crystal  space group  case  theory  remark  ΔE_sub [eV]
Sr2ScZrO6  C2/m  F substituting for O (3-fold site), 1 in 18  SevenNet-l3i5 (machine-learned potential)  -  -3.35
PtNi₂Al₃  P4/mmm  lead-on-aluminum substitution (Pb_Al) (14-fold site), site fraction 1/12  DFT (r2SCAN)  doubtful  2.96
LaSb₅O₁₂  R-3m  bismuth-on-antimony substitution (Bi_Sb) (6-fold site), site fraction 1/10  PET-OMat-S+D3(BJ) (machine-learned potential)  -  2.57
TiIrCo₄  F-43m  iron-on-cobalt substitution (Fe_Co), site fraction 1/16  DFT (r2SCAN)  doubtful  -0.12
InGa2Al3P6  P1  Ge substituting for Ga, 1 in 6  DFT-LDA  doubtful: it includes the strain energy of another functional's geometry  1.48
Hf2ZrVN4  R3m  Sc substituting for Hf (site 2 of 2), 1 in 8  MS0  doubtful: it includes the strain energy of another functional's geometry  -1.76
YRuRh2C  Cmmm  Ir substituting for Rh, 1 in 12  hybrid DFT (HSE06)  doubtful: it includes the strain energy of another functional's geometry  0.21
MnAlSi  P4/nmm  indium-on-aluminum substitution (In_Al), site fraction 1/8  PET-OMat-S (machine-learned potential)  -  1.06
Zr₃Ti₂S₁₀  P-1  phosphorus-on-sulfur substitution (P_S) (site 3 of 5), site fraction 1/20  MS-B86bl  doubtful: it includes the strain energy of another functional's geometry  2.69
Hf₃Ge₂  P4/mbm  molybdenum-on-germanium substitution (Mo_Ge), site fraction 1/12  PET-OMat-S (machine-learned potential)  -  2.64
Ag₂ZnAlTe₄  I-4  indium-on-aluminum substitution (In_Al), site fraction 1/4  r2SCAN+SOC  doubtful: it includes the strain energy of another functional's geometry  0.25
Ni₂AuIn₂  P4/mbm  zinc-on-indium substitution (Zn_In), site fraction 1/12  DFT (r2SCAN)  -  0.32
Hf₃WAl₈  R3m  lead-on-aluminum substitution (Pb_Al) (site 2 of 4), site fraction 1/32  DFT (r2SCAN)  -  2.85
CaRuPtSi₂  I-4m2  gallium-on-silicon substitution (Ga_Si), site fraction 1/10  PET-OMat-S (machine-learned potential)  -  0.59
Ti₃Co₅  Cmmm  molybdenum-on-titanium substitution (Mo_Ti) (8-fold site), site fraction 1/12  DFT (r2SCAN)  doubtful: it includes the strain energy of another functional's geometry  1.24
MnFeGa₁₂  Amm2  aluminum-on-gallium substitution (Al_Ga) (next to 1 Fe and 10 Ga), site fraction 1/24  DFT (PBEsol)  doubtful: the cells may differ in a second way, such as a distortion that only some of them made, so their differences needn't come from the stated change  -0.20
Hf₂ZrC₂N  P3m1  niobium-on-hafnium substitution (Nb_Hf) (next to 3 C and 3 N), site fraction 1/8  DFT-LDA  doubtful: it includes the strain energy of another functional's geometry  1.22
ZnSnAsSb  Cc  gallium-on-zinc substitution (Ga_Zn), site fraction 1/8  r2SCAN+D3(BJ)  doubtful  0.44
kesterite Cu₂ZnGeS₄  -  sodium-on-zinc substitution (Na_Zn), site fraction 1/4  DFT (r2SCAN)  -  0.32
CaWO₄  C2/c  zinc-on-tungsten substitution (Zn_W), site fraction 1/4  hybrid DFT (HSE06)  -  11.21
pyrite-type PbO2  Pa-3  Ge substituting for Pb, 1 in 16  PET-OMat-S (machine-learned potential)  -  -1.44
ZnGeO₃  Pnma  cobalt-on-germanium substitution (Co_Ge), site fraction 1/8  hybrid DFT (HSE06)  doubtful: the run may have ended in a false, metastable or unconverged electronic or spin state  2.76
Sr₂PtNSb  P4/mmm  calcium-on-strontium substitution (Ca_Sr), site fraction 1/12  DFT (PBEsol)  -  0.11
D022 TaAl₃  -  lead-on-aluminum substitution (Pb_Al) (site 1 of 2), site fraction 1/27  DFT (PBEsol)  -  2.55
MnFeSi₄  P4/mmm  gallium-on-silicon substitution (Ga_Si) (next to 4 Mn and 1 Si), site fraction 1/36  DFT (r2SCAN)  -  0.15
BiAs2S4  P1  Te substituting for Bi (site 1 of 2), 1 in 4  hybrid DFT (HSE06)  doubtful: it includes the strain energy of another functional's geometry  1.63
Hg5ZnTe6  P3m1  Cd substituting for Hg (site 3 of 5), 1 in 15  DFT-LDA  doubtful: it includes the strain energy of another functional's geometry  -0.43
V3Al  P4/mmm  Fe substituting for V (9-fold site), 1 in 24  DFT (r2SCAN)  doubtful  -0.99
Pd₂InSb  P-6m2  bismuth-on-antimony substitution (Bi_Sb), site fraction 1/8  DFT-LDA  doubtful: it includes the strain energy of another functional's geometry  0.38
BaMnGa₃  P4/mmm  zinc-on-gallium substitution (Zn_Ga), site fraction 1/18  hybrid DFT (HSE06)  doubtful: it includes the strain energy of another functional's geometry  0.58
Nb₄W₂Mo₃  P-3m1  scandium-on-niobium substitution (Sc_Nb) (14-fold site), site fraction 1/16  r2SCAN+D3(BJ)-ATM  -  1.13
SrTeO₃  P2₁/c  bismuth-on-tellurium substitution (Bi_Te), site fraction 1/8  MACE-MPA-0 (machine-learned potential)  -  0.85